Simulation summary

LAK with a full core hole on r2SCAN geometries gives an O atom (neighbours In at 2.03 Å (which has 5 O), In at 2.09 Å (6 O), In at 2.16 Å (4 O); 3.35 Å from the defect) at an O vacancy (charge 0; the missing O was bonded to 3 In and 1 Ga; nearest metals In at 1.7 Å, Ga at 1.8 Å, In at 2.4 Å, In at 2.6 Å and Zn at 3.3 Å) in a-InGaZnO₄ at a low density of 5.53 g/cm³ (remark: such values missed their lab check; a learned potential made the glass) an oxygen K-edge absorption threshold shift ΔE relative to the same atom in the absence of the defect of -0.22 eV and a shift in the center of gravity of the O K-edge absorption relative to the same atom without the defect of 0.14 eV.